Simulation summary

[PBEsol ΔSCF on r²SCAN+rVV10 geometries] bare α-Al2O3 (0001) substrate, surface Al atom (bonded to 3 O, and to Cl of the adsorbate; 0.4 Å above the adsorbate-free surface's top heavy atom; one of 3 alike) beside the adsorbed product of the step MoCl5 → MoCl4* + Cl*, adsorption density 0.73 nm⁻² (remark: its lab check passed, but had no case like this; its calibration, in a metal, may not carry over; the product may have lower forms): Al 2p3/2 core-electron binding energy (CEBE) from the adsorbate-free substrate's vacuum level on a scale anchored to one measured line = 78.82 eV